Relaxed structures from a DFT study of H on O's site in a stack of amorphous Al2O3 between TiN(001) electrodes with 5.2 more O per nm²

They can include metastable forms and reference structures, such as a clean host or a free molecule. Learned potentials proposed many of the starting structures, and made any amorphous part.

A periodic cell (Al68HN65O113Ti65), relaxed in r2SCAN:
312
Lattice="10.79 0 0 0 10.79 0 0.1492 -0.0123 27.499" pbc="T T T"
N 0.948 0.54 0.142
N 9.281 2.175 0.147
Ti 8.79 4.148 0.053
N 0.135 4.61 0.131
Ti 2.284 5.032 0.082
N 4.285 5.494 0.068
N 8.458 6.353 0.127
Ti 10.594 6.844 0.104
Ti 8.051 8.488 0.082
N 7.593 10.458 0.146
N 5.124 1.311 0.165
N 2.647 2.975 0.159
N 6.773 3.823 0.162
N 1.818 7.157 0.23
N 5.905 7.95 0.188
N 10.096 8.841 0.188
N 3.466 9.592 0.201
N 9.686 0.1 2.202
Ti 0.963 0.53 2.24
N 3.052 0.911 2.212
Ti 5.121 1.333 2.22
N 7.192 1.746 2.207
Ti 9.276 2.132 2.229
N 0.565 2.575 2.186
Ti 2.67 2.973 2.235
N 4.707 3.403 2.233
Ti 6.742 3.797 2.227
N 8.85 4.234 2.152
Ti 0.155 4.609 2.207
N 2.225 5.058 2.196
Ti 4.305 5.479 2.248
N 6.361 5.899 2.169
Ti 8.424 6.325 2.204
N 10.524 6.734 2.197
N 3.878 7.55 2.249
Ti 5.893 7.974 2.223
N 8.02 8.401 2.184
N 1.393 9.234 2.227
Ti 3.464 9.624 2.234
N 5.532 10.047 2.211
Ti 7.606 10.482 2.241
Ti 1.851 7.163 2.264
Ti 10.116 8.861 2.267
Ti 9.691 0.094 4.335
N 0.977 0.503 4.332
N 5.13 1.328 4.331
Ti 7.2 1.746 4.349
N 9.278 2.161 4.327
N 2.64 2.99 4.334
N 6.784 3.821 4.339
Ti 8.861 4.244 4.326
N 0.148 4.654 4.325
Ti 2.219 5.066 4.324
Ti 6.374 5.89 4.325
N 8.446 6.314 4.324
Ti 10.518 6.728 4.304
N 5.956 7.97 4.336
Ti 8.031 8.388 4.306
Ti 1.39 9.215 4.342
N 3.465 9.628 4.339
N 7.618 10.464 4.338
Ti 3.06 0.909 4.356
Ti 0.569 2.582 4.354
Ti 4.715 3.403 4.377
N 4.298 5.478 4.354
N 1.806 7.142 4.355
Ti 3.878 7.557 4.385
N 10.106 8.808 4.354
Ti 5.542 10.044 4.355
Ti 0.972 0.481 6.432
Ti 5.14 1.315 6.428
Ti 9.3 2.141 6.433
Ti 2.634 2.989 6.432
Ti 0.146 4.68 6.426
Ti 8.477 6.351 6.43
Ti 5.99 7.977 6.429
Ti 3.465 9.621 6.429
Ti 7.648 10.445 6.431
N 9.702 0.083 6.464
N 3.057 0.91 6.484
N 7.216 1.739 6.481
N 0.57 2.584 6.49
N 4.716 3.402 6.51
Ti 6.798 3.826 6.459
N 8.873 4.243 6.483
N 2.217 5.069 6.496
Ti 4.293 5.487 6.476
N 6.386 5.9 6.484
N 10.515 6.733 6.453
Ti 1.763 7.146 6.462
N 3.887 7.555 6.506
N 8.04 8.393 6.48
Ti 10.098 8.802 6.465
N 1.389 9.213 6.477
N 5.553 10.04 6.483
N 1.017 0.506 8.482
N 5.13 1.32 8.492
N 9.31 2.165 8.478
N 2.647 2.975 8.509
N 6.807 3.802 8.526
N 4.312 5.487 8.539
N 8.445 6.347 8.512
N 1.774 7.13 8.496
N 5.995 7.974 8.518
N 10.084 8.807 8.535
N 3.484 9.621 8.503
N 7.641 10.457 8.531
Ti 4.658 3.333 8.641
Ti 8.917 4.223 8.626
N 0.137 4.685 8.573
Ti 3.909 7.601 8.64
Ti 3.056 0.874 8.67
Ti 7.229 1.683 8.669
Ti 0.614 2.56 8.68
Ti 2.15 5.105 8.735
Ti 6.462 5.954 8.685
Ti 5.549 10.041 8.717
Ti 1.394 9.2 8.794
Ti 9.756 0.108 8.857
Ti 8.005 8.451 8.884
Ti 10.433 6.776 8.987
O 9.987 0.193 10.538
O 7.176 1.899 10.472
O 8.664 4.113 10.536
O 2.509 5.145 10.53
O 6.295 5.591 10.487
O 3.914 7.336 10.523
O 1.553 9.043 10.506
O 3.106 0.922 10.574
O 0.64 2.643 10.606
O 4.835 3.588 10.563
O 5.564 10.009 10.555
Al 4.412 5.561 10.748
O 10.139 6.924 10.714
Al 6.808 3.777 10.77
O 7.897 8.538 10.808
Al 10.022 3.433 11.453
Al 2.64 8.149 11.527
Al 4.411 0.157 11.675
Al 2.042 1.916 11.665
Al 9.271 8.003 11.842
Al 6.837 9.639 11.949
Al 7.324 1.477 12.242
Al 1.86 5.082 12.233
Al 10.071 0.129 12.346
O 3.603 9.419 12.327
O 9.175 2.219 12.447
O 0.113 4.573 12.444
O 8.252 10.687 12.363
O 6.481 3.128 12.477
O 2.612 3.423 12.457
Al 4.618 3.382 12.54
O 4.498 5.291 12.491
O 1.937 6.876 12.501
O 10.443 9.151 12.545
O 5.966 0.306 12.653
O 1.009 0.891 12.654
O 4.043 1.557 12.767
O 6.064 8.539 13.207
O 8.643 7.826 13.527
Al 4.408 8.749 13.753
Al 9.347 2.435 14.204
O 1.866 5.034 14.164
Al 10.42 8.422 14.186
O 10.034 0.574 14.263
O 8.993 4.215 14.31
Al 10.743 4.789 14.271
Al 4.864 5.629 14.305
O 3.836 7.186 14.338
Al 1.008 1.094 14.445
O 4.5 3.805 14.359
O 6.623 6.091 14.443
O 10.702 6.634 14.446
Al 1.976 6.896 14.399
Al 4.161 0.99 14.501
Al 7.134 7.928 14.498
O 1.479 8.66 14.462
Al 2.774 3.54 14.582
O 2.621 1.794 14.702
O 0.274 2.79 14.776
O 3.891 10.032 14.901
O 8.012 1.624 15.032
Al 7.854 5.137 15.27
O 7.407 9.721 15.324
Al 8.843 10.726 15.438
O 9.893 9.18 15.726
Al 2.339 9.522 15.698
O 1.346 0.141 15.938
O 5.188 1.47 15.875
Al 6.716 2.281 15.94
O 1.596 6.756 16.195
O 6.132 7.893 16.174
O 6.982 3.962 16.264
O 10.702 4.736 16.252
O 4.537 5.564 16.286
O 8.725 6.347 16.3
Al 10.587 6.482 16.282
O 2.456 3.685 16.37
Al 0.744 3.255 16.562
Al 6.867 9.301 16.943
Al 5.495 6.653 17.199
O 8.945 0.23 17.287
O 2.772 8.763 17.262
Al 3.591 4.534 17.364
Al 9.875 9.323 17.527
Al 1.402 0.888 17.605
O 6.856 1.853 17.725
Al 5.049 1.345 17.783
Al 1.851 7.23 17.833
O 10.601 7.584 17.801
O 3.244 0.93 17.864
O 8.167 8.552 17.941
O 5.584 10.142 17.872
Al 8.322 6.765 17.977
O 4.821 3.416 18.129
Al 6.788 3.909 18.126
O 6.8 5.834 18.103
O 0.534 10.185 18.199
Al 4.128 9.159 18.272
Al 8.536 1.588 18.424
O 8.655 3.404 18.375
O 2.634 5.649 18.372
O 4.763 7.522 18.557
H 0.287 2.982 18.68
O 0.274 3.647 19.44
O 9.295 6.098 19.362
O 1.504 7.391 19.616
Al 3.262 1.041 19.67
O 1.445 1.137 19.692
O 5.091 1.178 19.67
Al 9.401 4.333 19.66
O 3.705 9.911 19.821
O 6.608 3.808 19.888
Al 10.54 7.406 19.888
Al 0.591 10.365 19.943
O 9.192 1.129 20.059
O 9.964 9.192 20.079
Al 4.833 3.537 20.2
O 4.389 5.299 20.165
Al 2.76 6.11 20.159
O 3.208 2.736 20.34
Al 5.223 6.899 20.265
Al 5.608 10.304 20.335
O 6.179 8.534 20.478
Al 1.552 3.207 20.65
O 1.759 4.96 21.123
O 3.679 7.484 21.107
Al 8.789 10.243 21.13
O 7.085 0.138 21.253
O 8.878 3.813 21.288
O 6.636 6.197 21.306
O 1.585 9.854 21.331
Al 6.961 4.349 21.553
O 10.579 6.804 21.629
Al 3.293 9.174 21.573
Al 9.652 2.079 21.722
Al 7.013 7.83 21.87
O 0.562 2.619 21.977
O 5.435 3.382 21.969
O 4.795 10.176 21.968
O 8.517 8.684 22.114
O 10.001 0.257 22.212
Al 0.872 5.658 22.449
Al 5.999 0.423 22.739
Al 9.796 7.746 22.924
Al 0.755 10.348 22.859
O 7.308 4.603 23.309
O 8.992 2.392 23.419
O 2.932 9.417 23.428
O 4.702 1.389 23.509
O 1.97 6.574 23.471
O 6.398 7.738 23.536
O 0.312 8.76 23.534
O 1.68 0.927 23.562
Al 4.565 3.308 23.574
O 2.779 3.658 23.583
O 10.882 4.537 23.631
Al 1.272 2.714 23.703
Al 8.999 4.274 23.724
O 4.728 5.255 23.789
O 8.98 6.44 23.761
O 7.307 10.627 23.838
Al 3.315 0.324 24.02
Al 6.306 5.94 23.977
Al 1.996 8.17 24.329
Al 3.132 5.563 24.403
Al 8.479 1.069 24.512
Al 6.93 9.039 24.665
O 4.866 3.316 25.436
O 3.514 7.263 25.359
O 9.694 0.242 25.476
O 0.67 2.859 25.469
Al 0.293 4.747 25.538
Al 8.727 6.479 25.546
O 7.398 1.834 25.641
O 9.174 4.5 25.56
O 6.89 6.016 25.634
O 8.213 8.295 25.636
O 5.61 9.678 25.608
O 3.258 0.722 25.696
O 2.08 5.062 25.727
O 1.571 9.106 25.74
O 10.606 6.543 25.769
Ti 4.869 3.366 27.145
Ti 3.901 7.514 27.12
Ti 9.835 0.102 27.239
Ti 0.728 2.504 27.319
Ti 3.221 0.908 27.402
Ti 7.299 1.708 27.373
Ti 1.531 9.262 27.45
Ti 5.614 9.969 27.359
Ti 6.444 5.924 27.485

A periodic cell (Al68HN65O113Ti65), relaxed in r2SCAN:
312
Lattice="10.79 0 0 0 10.79 0 0.1492 -0.0123 27.499" pbc="T T T"
Ti 8.803 4.157 0.044
N 0.954 0.551 0.143
N 9.29 2.179 0.135
N 2.654 2.982 0.149
N 6.78 3.825 0.141
N 0.151 4.612 0.111
Ti 2.295 5.031 0.08
N 4.298 5.487 0.062
N 8.469 6.356 0.114
Ti 10.604 6.851 0.095
Ti 8.056 8.489 0.074
N 7.604 10.464 0.137
N 5.133 1.321 0.15
N 1.818 7.167 0.228
N 5.914 7.958 0.181
N 10.099 8.846 0.185
N 3.475 9.609 0.196
N 8.857 4.238 2.139
N 9.691 0.106 2.198
Ti 0.966 0.54 2.237
N 3.057 0.919 2.207
Ti 5.129 1.343 2.212
N 7.199 1.752 2.197
Ti 9.281 2.139 2.219
N 0.57 2.581 2.181
Ti 2.675 2.978 2.228
N 4.713 3.407 2.224
Ti 6.75 3.8 2.216
Ti 0.162 4.611 2.199
N 2.231 5.063 2.186
Ti 4.312 5.476 2.238
N 6.368 5.902 2.157
Ti 8.433 6.329 2.195
N 10.528 6.739 2.188
N 3.883 7.556 2.221
Ti 5.905 7.981 2.216
N 8.025 8.406 2.176
N 1.397 9.241 2.224
Ti 3.473 9.638 2.234
N 5.539 10.054 2.202
Ti 7.61 10.49 2.233
Ti 1.85 7.167 2.259
Ti 10.116 8.867 2.263
Ti 9.694 0.099 4.331
N 0.979 0.508 4.33
N 5.134 1.333 4.325
Ti 7.204 1.753 4.342
N 9.281 2.166 4.321
N 2.643 2.995 4.329
N 6.787 3.826 4.329
Ti 8.864 4.248 4.311
N 0.151 4.659 4.317
Ti 2.224 5.072 4.312
N 4.301 5.483 4.346
Ti 6.377 5.894 4.313
N 8.449 6.319 4.316
Ti 10.522 6.733 4.298
N 1.809 7.148 4.348
N 5.959 7.976 4.329
Ti 8.034 8.393 4.301
Ti 1.391 9.222 4.335
N 3.469 9.634 4.334
Ti 5.546 10.051 4.346
N 7.621 10.47 4.333
Ti 3.063 0.915 4.352
Ti 0.57 2.586 4.352
Ti 4.719 3.407 4.366
Ti 3.88 7.562 4.37
N 10.109 8.814 4.351
Ti 0.973 0.484 6.434
Ti 5.139 1.316 6.422
Ti 9.3 2.144 6.429
Ti 2.633 2.993 6.428
Ti 6.801 3.832 6.45
Ti 0.144 4.685 6.419
Ti 8.478 6.355 6.422
N 10.515 6.739 6.446
Ti 5.988 7.984 6.423
Ti 3.465 9.627 6.424
Ti 7.648 10.451 6.429
N 9.702 0.088 6.463
N 3.056 0.914 6.484
N 7.216 1.743 6.474
N 0.569 2.589 6.487
N 4.716 3.406 6.497
N 8.873 4.248 6.475
N 2.217 5.073 6.483
Ti 4.292 5.492 6.468
N 6.386 5.905 6.473
Ti 1.764 7.152 6.455
N 3.888 7.56 6.497
N 8.04 8.398 6.48
Ti 10.1 8.81 6.464
N 1.389 9.219 6.473
N 5.553 10.045 6.474
N 1.016 0.508 8.49
N 5.127 1.323 8.489
N 9.306 2.167 8.477
N 2.642 2.978 8.507
N 6.811 3.813 8.503
N 4.31 5.492 8.528
N 8.443 6.35 8.506
N 1.774 7.136 8.483
N 5.993 7.975 8.508
N 10.084 8.812 8.538
N 3.477 9.624 8.499
N 7.64 10.464 8.538
Ti 4.66 3.328 8.639
Ti 8.906 4.231 8.64
N 0.132 4.69 8.561
Ti 3.909 7.606 8.644
Ti 3.053 0.877 8.679
Ti 7.235 1.693 8.665
Ti 0.598 2.571 8.666
Ti 2.145 5.111 8.732
Ti 6.462 5.955 8.679
Ti 5.54 10.046 8.732
Ti 1.399 9.193 8.809
Ti 9.763 0.109 8.886
Ti 8.002 8.455 8.865
Ti 10.429 6.777 8.983
O 7.181 1.934 10.464
O 4.844 3.595 10.516
O 8.651 4.138 10.545
O 2.488 5.184 10.509
O 6.288 5.598 10.483
O 3.916 7.322 10.522
O 1.561 8.996 10.519
O 5.514 9.964 10.543
O 10.008 0.183 10.568
O 3.112 0.926 10.602
O 0.577 2.637 10.591
Al 4.4 5.532 10.707
O 10.128 6.913 10.71
Al 6.774 3.784 10.8
O 7.89 8.54 10.803
Al 10.006 3.463 11.483
Al 1.975 1.924 11.609
Al 2.642 8.101 11.554
Al 4.378 0.158 11.723
Al 9.255 7.989 11.834
Al 6.84 9.656 11.92
Al 7.334 1.491 12.226
O 2.675 3.392 12.259
Al 1.912 5.008 12.262
O 3.593 9.391 12.347
Al 10.098 0.1 12.392
O 8.268 10.683 12.386
O 5.983 0.336 12.536
O 9.11 2.26 12.45
O 6.408 3.123 12.495
O 0.166 4.551 12.478
O 4.476 5.266 12.459
O 10.44 9.114 12.547
Al 4.514 3.338 12.625
O 1.981 6.802 12.55
O 1.039 0.911 12.695
O 4.025 1.508 12.916
O 6.067 8.581 13.225
O 8.639 7.789 13.532
Al 4.408 8.77 13.78
Al 9.314 2.458 14.204
Al 4.867 5.665 14.174
Al 10.416 8.355 14.174
O 10.047 0.576 14.265
O 8.975 4.248 14.338
Al 10.802 4.647 14.341
O 1.933 4.957 14.315
Al 1.968 6.856 14.43
O 3.857 7.184 14.376
O 1.471 8.625 14.418
Al 1.002 1.281 14.479
O 4.474 3.903 14.457
O 6.582 6.117 14.475
O 10.715 6.549 14.46
Al 7.139 7.964 14.504
Al 4.055 1.061 14.628
O 0.186 2.844 14.669
O 2.609 2.02 14.905
O 3.861 10.072 14.905
O 8.009 1.621 15.053
Al 2.88 3.718 15.209
Al 7.83 5.147 15.268
O 7.422 9.741 15.35
Al 8.871 10.736 15.43
Al 2.297 9.531 15.63
O 9.885 9.13 15.708
O 1.369 0.189 15.897
O 5.187 1.502 15.92
Al 6.727 2.291 15.956
O 1.544 6.842 16.218
O 6.105 7.939 16.165
O 6.968 3.979 16.286
O 8.7 6.341 16.302
Al 10.559 6.454 16.279
O 10.725 4.716 16.419
O 4.402 5.545 16.54
O 2.467 3.729 16.972
Al 6.868 9.321 16.96
Al 5.488 6.677 17.17
O 2.811 8.826 17.202
O 9.019 0.235 17.294
H 0.483 2.039 17.402
Al 0.789 3.699 17.495
Al 9.829 9.281 17.497
Al 1.479 0.644 17.634
O 6.891 1.844 17.739
O 3.308 0.864 17.839
Al 5.066 1.416 17.814
Al 1.725 7.438 17.825
O 10.51 7.491 17.842
Al 3.656 4.719 17.902
O 8.154 8.55 17.944
Al 8.334 6.761 17.987
O 0.607 9.901 18.038
O 5.653 10.182 17.968
Al 6.822 3.919 18.136
O 6.785 5.87 18.13
O 4.886 3.336 18.183
Al 4.15 9.22 18.228
Al 8.556 1.59 18.434
O 8.702 3.41 18.355
O 2.337 5.874 18.496
O 4.751 7.576 18.511
O 0.398 3.819 19.268
O 9.243 6.09 19.421
O 1.468 0.756 19.529
Al 9.474 4.32 19.643
O 1.437 7.847 19.635
Al 3.22 1 19.659
O 5.046 1.245 19.749
O 4.318 5.264 19.787
Al 0.924 9.814 19.806
O 3.729 9.893 19.82
O 6.632 3.779 19.892
Al 10.452 7.405 19.909
O 9.125 1.187 20.077
Al 5.269 6.885 20.131
O 9.985 9.197 20.059
O 3.087 2.747 20.208
Al 4.866 3.348 20.155
Al 2.736 6.271 20.183
Al 5.637 10.284 20.291
O 6.207 8.508 20.407
Al 1.531 3.421 20.632
O 3.741 7.453 21.092
Al 8.831 10.286 21.071
O 7.092 0.125 21.214
O 1.808 5.111 21.163
O 8.918 3.835 21.265
O 6.564 6.182 21.257
O 1.671 9.803 21.423
Al 6.94 4.367 21.529
O 10.618 6.836 21.637
Al 9.64 2.091 21.686
Al 3.37 9.153 21.651
Al 6.996 7.825 21.83
O 0.561 2.646 21.866
O 5.36 3.451 21.925
O 4.871 10.097 21.95
O 8.516 8.672 22.052
O 9.937 0.291 22.253
Al 0.903 5.725 22.523
Al 6.023 0.386 22.72
Al 0.697 10.396 22.808
Al 9.782 7.779 22.917
O 7.304 4.619 23.272
O 4.712 1.374 23.442
O 9.014 2.427 23.403
O 1.652 0.922 23.533
Al 4.51 3.317 23.547
O 2.759 3.56 23.46
O 1.999 6.665 23.518
O 6.414 7.728 23.51
O 0.295 8.808 23.526
O 3.033 9.422 23.487
O 10.909 4.543 23.612
Al 1.251 2.71 23.65
Al 9.008 4.299 23.701
O 9.006 6.438 23.74
O 4.699 5.285 23.797
O 7.333 10.617 23.815
Al 3.305 0.361 24.016
Al 6.298 5.937 23.978
Al 1.957 8.274 24.335
Al 8.51 1.072 24.475
Al 3.204 5.778 24.519
Al 6.944 9.035 24.652
O 0.681 2.865 25.444
O 4.86 3.315 25.4
O 3.569 7.337 25.427
O 9.71 0.25 25.464
O 9.189 4.513 25.537
Al 0.32 4.748 25.528
Al 8.743 6.475 25.536
O 7.419 1.826 25.613
O 6.901 6.015 25.62
O 8.229 8.291 25.616
O 5.64 9.697 25.6
O 3.256 0.77 25.684
O 2.118 5.066 25.699
O 10.627 6.548 25.754
O 1.544 9.166 25.752
Ti 4.877 3.366 27.114
Ti 9.84 0.107 27.227
Ti 3.931 7.546 27.21
Ti 7.313 1.719 27.346
Ti 0.735 2.507 27.293
Ti 5.632 9.988 27.348
Ti 3.228 0.916 27.397
Ti 6.453 5.918 27.481
Ti 1.533 9.274 27.468

A periodic cell (Al68HN65O113Ti65), relaxed in r2SCAN:
312
Lattice="10.79 0 0 0 10.79 0 0.1492 -0.0123 27.499" pbc="T T T"
N 0.952 0.554 0.144
N 9.286 2.186 0.144
Ti 8.801 4.164 0.052
N 0.142 4.617 0.125
Ti 2.288 5.04 0.086
N 4.292 5.502 0.066
N 8.465 6.36 0.122
Ti 10.598 6.854 0.103
Ti 8.057 8.494 0.084
N 7.598 10.469 0.145
N 5.128 1.323 0.162
N 2.651 2.985 0.156
N 6.777 3.833 0.156
N 1.821 7.17 0.233
N 5.91 7.96 0.189
N 10.1 8.852 0.19
N 3.472 9.607 0.202
N 9.688 0.113 2.205
Ti 0.965 0.547 2.242
N 3.055 0.925 2.214
Ti 5.124 1.349 2.221
N 7.194 1.76 2.209
Ti 9.28 2.147 2.229
N 0.567 2.588 2.191
Ti 2.67 2.985 2.237
N 4.71 3.416 2.237
Ti 6.745 3.809 2.227
N 8.853 4.246 2.151
Ti 0.158 4.619 2.209
N 2.228 5.071 2.199
N 6.365 5.911 2.17
Ti 8.427 6.337 2.206
N 10.526 6.747 2.198
N 3.881 7.564 2.25
Ti 5.897 7.986 2.225
N 8.022 8.413 2.185
N 1.395 9.247 2.231
Ti 3.469 9.64 2.239
N 5.535 10.06 2.217
Ti 7.607 10.496 2.243
Ti 4.309 5.49 2.25
Ti 1.853 7.175 2.267
Ti 10.117 8.874 2.27
Ti 9.69 0.11 4.34
N 0.976 0.519 4.337
N 5.13 1.344 4.337
N 9.278 2.176 4.334
N 2.639 3.005 4.34
N 6.785 3.837 4.345
Ti 8.861 4.258 4.327
N 0.148 4.668 4.332
Ti 2.219 5.081 4.325
Ti 6.375 5.904 4.333
N 8.446 6.329 4.33
Ti 10.518 6.742 4.308
N 5.957 7.985 4.342
Ti 8.032 8.403 4.307
Ti 1.389 9.231 4.346
N 3.466 9.644 4.345
N 7.619 10.48 4.345
Ti 3.058 0.924 4.362
Ti 7.201 1.763 4.354
Ti 0.566 2.597 4.356
Ti 4.716 3.418 4.384
N 4.298 5.493 4.359
N 1.806 7.157 4.359
Ti 3.878 7.572 4.39
N 10.106 8.824 4.359
Ti 5.544 10.062 4.368
Ti 0.963 0.502 6.441
Ti 5.141 1.335 6.439
Ti 9.297 2.16 6.446
Ti 2.625 3.009 6.44
Ti 0.142 4.691 6.436
Ti 8.476 6.369 6.44
Ti 5.994 7.996 6.439
Ti 3.463 9.636 6.436
Ti 7.648 10.464 6.443
N 9.698 0.101 6.472
N 3.053 0.927 6.484
N 7.214 1.757 6.495
N 0.565 2.602 6.497
N 4.713 3.42 6.518
Ti 6.8 3.842 6.47
N 8.87 4.26 6.494
N 2.214 5.085 6.5
Ti 4.288 5.504 6.484
N 6.384 5.917 6.494
N 10.512 6.749 6.459
Ti 1.759 7.16 6.47
N 3.886 7.573 6.512
N 8.038 8.41 6.481
Ti 10.093 8.82 6.473
N 1.385 9.231 6.483
N 5.553 10.058 6.503
N 1.001 0.523 8.487
N 5.127 1.342 8.505
N 9.303 2.185 8.498
N 2.638 2.996 8.521
N 6.805 3.82 8.543
N 4.304 5.507 8.546
N 8.44 6.369 8.524
N 1.77 7.149 8.501
N 5.996 8 8.541
N 10.078 8.825 8.545
N 3.485 9.635 8.516
N 7.639 10.476 8.548
Ti 4.651 3.354 8.649
N 0.132 4.702 8.583
Ti 3.904 7.624 8.647
Ti 3.045 0.888 8.663
Ti 7.221 1.709 8.708
Ti 0.607 2.583 8.736
Ti 8.913 4.236 8.657
Ti 6.461 5.977 8.693
Ti 5.557 10.064 8.717
Ti 2.146 5.125 8.763
Ti 1.385 9.214 8.806
Ti 9.749 0.126 8.878
Ti 8.001 8.474 8.936
Ti 10.427 6.794 8.993
O 3.046 0.871 10.53
O 7.144 1.923 10.518
O 6.29 5.62 10.499
O 3.903 7.356 10.529
O 1.524 9.035 10.518
O 9.959 0.196 10.563
O 0.629 2.675 10.633
O 4.816 3.637 10.567
O 8.662 4.139 10.562
O 2.487 5.192 10.554
O 5.627 10.114 10.611
O 10.131 6.941 10.721
Al 6.794 3.809 10.799
Al 4.404 5.589 10.755
O 7.9 8.571 10.855
Al 10.031 3.494 11.515
Al 2.614 8.144 11.538
Al 4.383 0.153 11.634
Al 2.098 1.924 11.7
Al 9.265 7.989 11.876
Al 6.825 9.691 12.004
Al 7.309 1.546 12.309
Al 1.851 5.124 12.289
O 3.62 9.402 12.298
Al 10.078 0.141 12.371
O 8.208 10.75 12.407
O 9.149 2.275 12.481
O 6.443 3.175 12.509
Al 4.55 3.438 12.537
O 2.572 3.475 12.466
O 0.112 4.654 12.496
O 4.484 5.327 12.503
O 1.034 0.869 12.627
O 4 1.625 12.574
O 1.944 6.903 12.57
O 10.408 9.156 12.592
O 5.88 0.35 12.875
O 6.102 8.519 13.202
O 8.67 7.759 13.57
Al 4.439 8.716 13.716
Al 9.445 2.455 14.232
Al 10.441 8.398 14.226
O 10.088 0.591 14.265
Al 4.382 0.991 14.318
O 1.926 5.062 14.286
Al 4.826 5.596 14.326
Al 1.063 1.18 14.415
O 4.431 3.793 14.368
O 9.066 4.219 14.433
Al 10.848 4.7 14.393
O 3.852 7.191 14.391
O 6.603 6.056 14.474
Al 1.989 6.917 14.512
Al 7.145 7.878 14.499
O 1.506 8.688 14.486
O 2.76 1.696 14.615
O 0.392 2.854 14.561
O 10.77 6.615 14.552
Al 2.691 3.455 14.687
O 4.003 10.06 14.796
O 8.109 1.638 15.08
Al 7.857 5.117 15.297
O 7.451 9.749 15.347
Al 8.909 10.747 15.448
Al 2.45 9.683 15.546
O 5.269 1.453 15.826
O 9.905 9.176 15.756
O 1.353 0.2 15.92
Al 6.789 2.254 15.966
O 6.106 7.892 16.149
O 6.98 3.945 16.291
O 4.509 5.524 16.332
O 8.72 6.323 16.323
Al 10.582 6.455 16.356
O 1.558 6.926 16.399
O 2.491 3.513 16.471
O 10.821 4.732 16.452
Al 6.819 9.304 16.904
O 2.9 8.974 17.115
Al 5.474 6.648 17.185
O 9.14 0.27 17.331
H 0.612 2.166 17.422
Al 3.702 4.372 17.37
Al 1.524 0.784 17.582
Al 1.11 3.951 17.57
Al 9.759 9.326 17.556
O 6.923 1.745 17.717
Al 1.485 8.023 17.741
O 3.314 0.954 17.83
Al 5.105 1.329 17.761
O 10.382 7.589 17.847
O 8.077 8.585 17.948
O 5.603 10.142 17.892
Al 8.317 6.787 17.991
O 4.929 3.309 18.112
Al 6.822 3.926 18.143
O 6.785 5.857 18.107
O 0.736 9.789 18.107
Al 4.168 9.155 18.254
Al 8.575 1.6 18.44
O 8.639 3.403 18.369
O 2.407 4.971 18.448
O 4.667 7.483 18.519
O 0.325 3.738 19.278
O 9.251 6.073 19.396
O 1.5 7.348 19.41
O 1.442 0.932 19.488
Al 3.266 1.016 19.636
Al 9.466 4.297 19.627
O 5.089 1.17 19.688
O 3.691 9.892 19.797
O 6.598 3.794 19.892
Al 10.513 7.343 19.86
Al 0.685 10.191 19.877
O 4.374 5.281 19.987
Al 2.716 6.041 19.955
O 9.963 9.202 19.997
O 9.168 1.136 20.075
Al 4.819 3.49 20.181
Al 5.18 6.876 20.236
O 3.143 2.697 20.296
Al 5.612 10.291 20.32
O 6.148 8.507 20.429
Al 1.526 3.359 20.558
O 3.625 7.441 21.042
O 1.794 5.033 21.123
Al 8.802 10.267 21.103
O 7.081 0.107 21.244
O 8.905 3.802 21.258
O 6.581 6.189 21.301
O 1.59 9.786 21.326
Al 6.954 4.353 21.535
O 10.636 6.848 21.604
Al 3.308 9.127 21.574
Al 9.67 2.083 21.694
Al 6.999 7.829 21.83
O 0.587 2.636 21.87
O 5.392 3.422 21.95
O 8.527 8.665 22.035
O 4.805 10.127 21.954
O 10.001 0.254 22.211
Al 0.916 5.702 22.454
Al 5.997 0.388 22.733
Al 0.754 10.351 22.841
Al 9.799 7.762 22.898
O 7.324 4.603 23.284
O 9.034 2.397 23.407
O 2.928 9.431 23.425
O 1.674 0.947 23.516
O 4.705 1.382 23.474
O 1.985 6.609 23.495
O 6.423 7.746 23.514
O 0.303 8.774 23.535
Al 1.268 2.743 23.642
Al 4.551 3.32 23.564
O 2.779 3.669 23.559
O 10.911 4.539 23.597
Al 9.02 4.278 23.702
O 9.006 6.445 23.736
O 4.738 5.272 23.797
O 7.323 10.623 23.826
Al 3.302 0.346 24.007
Al 6.323 5.944 23.961
Al 1.99 8.2 24.346
Al 3.158 5.614 24.429
Al 8.497 1.075 24.499
Al 6.943 9.039 24.664
O 0.682 2.87 25.445
O 4.865 3.315 25.424
O 3.527 7.289 25.374
O 9.703 0.249 25.476
O 9.192 4.513 25.538
Al 0.309 4.755 25.527
Al 8.745 6.485 25.53
O 7.412 1.839 25.627
O 6.906 6.023 25.618
O 8.228 8.298 25.628
O 5.624 9.687 25.604
O 3.251 0.741 25.684
O 2.095 5.073 25.726
O 1.566 9.138 25.746
O 10.62 6.552 25.763
Ti 4.873 3.374 27.136
Ti 3.91 7.53 27.142
Ti 9.838 0.113 27.24
Ti 0.733 2.515 27.293
Ti 3.224 0.918 27.395
Ti 7.307 1.723 27.362
Ti 5.623 9.983 27.355
Ti 6.452 5.93 27.477
Ti 1.532 9.275 27.46
